When FeNbTe₃ (space group P2₁/m, no. 11) (opposite spins on successive (010) layers) is calculated with vdW-DF-cx, the net magnetic moment μ is 0.0 μB/atom. When CdCl2-type NiCl₂ ((0001) in-plane biaxial strain of +2%, no out-of-plane cell relaxation) is calculated with TASK, the net magnetic moment μ is 0.7 μB/atom. We ran GGA-PBEsol on Sr2HfRuO6 (space group I4/m) (-1% biaxial strain in the (001) plane) and found that its net magnetic moment μ is 0.2 μB/atom. When Ni₉Pt₂Pd (space group P4/mmm, no. 123) is calculated with revTPSS, the net magnetic moment μ is 0.6 μB/atom. When L11 NiCu is calculated with GGA-PBEsol (remark: doubtful), the net magnetic moment μ is 0.1 μB/atom. When Fe₃Ni₃Se₈ (space group C2/m, no. 12) is calculated with rev-vdW-DF2, the net magnetic moment μ is 0.1 μB/atom. We ran GGA-PBE on Co5Ni5B2 (space group F-43m) and found that its net magnetic moment μ is 0.7 μB/atom. We ran GGA-PBEsol on Fe₃CoPd₄Ni₄ (space group Pmm2, no. 25) ((001) in-plane biaxial strain of +1.6%, no out-of-plane cell relaxation) and found that its net magnetic moment μ is 1.2 μB/atom. When EuYGaSi₃ (space group Pnma, no. 62) is calculated with PBE+U, the net magnetic moment μ is 1.2 μB/atom. When Co₃Cu₃Sn₂ (space group Pmm2, no. 25) ([010] axis strained uniaxially by -2.25%) is calculated with GGA-PBEsol, the net magnetic moment μ is 0.3 μB/atom. We ran PBE+U on alpha-VSO5 (space group P4/n) (spins ferromagnetic) and found that its net magnetic moment μ is 0.1 μB/atom. We ran PBE+U on Mn₂BiSb₂O₇ (space group Cmc2₁, no. 36) and found that its net magnetic moment μ is 0.0 μB/atom. We ran r²SCAN on Na₂HgFeF₇ (space group Ima2, no. 46) and found that its net magnetic moment μ is 0.0 μB/atom. When MnTe (space group P6₃/mmc, no. 194) (at a pressure of 3 GPa) is calculated with DFT-LDA, the net magnetic moment μ is 0.8 μB/atom. We ran GGA-PBE on alpha-Cr₂O₃ ((112̄0) in-plane biaxial strain of +1%, no out-of-plane cell relaxation) and found that its net magnetic moment μ is 0.0 μB/atom. We ran HSE on MnFePtAl (space group F4̄3m, no. 216) and found that its net magnetic moment μ is 1.6 μB/atom. We ran r²SCAN on Cr2SbTe (space group P-6m2) and found that its net magnetic moment μ is 1.8 μB/atom. We ran GGA-PBE on BaFe8Cd3 (space group I41/amd) and found that its net magnetic moment μ is 1.7 μB/atom. We ran GGA-PBEsol on BaPbFeO3 (space group Imm2) (at 2.5 GPa) and found that its net magnetic moment μ is 0.5 μB/atom. When RhCo (space group P6̄m2, no. 187) is calculated with DFT-LDA, the net magnetic moment μ is 1.0 μB/atom. We ran HSE03 on Co₂SnO₄ (space group Imma, no. 74) (keeping the Co₂RuO₄ lattice) and found that its net magnetic moment μ is 0.9 μB/atom. When Li₂V₂O₃Te₃ (space group R3, no. 146) (keeping the Li₂Nb₂O₃Te₃ lattice) is calculated with GGA-PBEsol, the net magnetic moment μ is 0.4 μB/atom. When K₆MnSe₄ (space group P6₃mc, no. 186) (ferromagnetic order) is calculated with GGA-PBE, the net magnetic moment μ is 0.5 μB/atom. We ran r²SCAN on ScCoF₅ (space group Cmcm, no. 63) and found that its net magnetic moment μ is 0.0 μB/atom.